Simulation summary

FeOsO4 (I41md)
functional: r2SCAN+U
V/N: 10.7 Å³/atom

Ag4CoS3 (No. 7)
functional: r2SCAN+rVV10
formation enthalpy: -0.20 eV atom⁻¹

Ni5O5·H2O (P-1)
functional: r2SCAN+U+rVV10
B_0: 118 GPa

MgAlVO4 (No. 63)
functional: r²SCAN
B_0: 181 GPa

TaGaC (No. 156)
functional: r²SCAN
V/N: 13.2 Å³/atom

Mn2WSi (No. 225), (211) slab, spin-restricted
functional: r²SCAN
work function φ: 4.29 eV

Be5SiB2C (I-4m2), (101) surface
functional: r²SCAN
remark: may be polar
surface formation energy: 1.71 J m⁻²

NdMnSbO (No. 129)
functional: r²SCAN
ρ_calc: 6.68 g/cc
energy above the lowest-energy combination of other phases: -85 meV per atom

Ba3B2Te6 (R-3c)
functional: r²SCAN
ρ_calc: 4.83 g/cc
energy above the lowest-energy combination of other phases: 190 meV per atom
cohesive energy per atom: 3.90 eV atom⁻¹

LuMoO4F (No. 14), (100) slab
functional: r²SCAN
surface formation energy: 0.58 J m⁻²

BiGaO2 (No. 1)
functional: r2SCAN+rVV10
ρ_calc: 8.34 g/cc
energy above the lowest-energy combination of other phases: 72 meV per atom
cohesive energy per atom: 4.38 eV atom⁻¹
density of states at the Fermi level: 0.07 per eV per atom

MgZn2Be2Te5 (No. 156)
functional: r2SCAN+rVV10
formation enthalpy: -0.54 eV atom⁻¹

SnVO2 (No. 14)
functional: r2SCAN+U+rVV10
formation enthalpy: -1.90 eV atom⁻¹

ZnSb2Te4 (No. 227)
functional: HSEsol
remark: the crystal is unstable
energy released on O2 uptake: 4.95 eV per molecule

Ti15CrAl16 (No. 123), double counting: fixed, bands: pbesol, kelvin: 600
functional: PBEsol+DMFT at 600 K with a fixed double counting, paramagnetic
DMFT bandgap E_g in the PM phase: 0.0 eV
m*/m_band (DMFT): 1.51
Sommerfeld coefficient γ per formula unit from DMFT: 105.4 mJ/(mol K²)
long-lived local magnetic moment (DMFT): 2.02 Bohr magnetons
instantaneous local moment from dynamical mean-field theory: 2.8 Bohr magnetons

CuNiCoFeO4 (Cm)
functional: r2SCAN+U
formation enthalpy: -1.24 eV atom⁻¹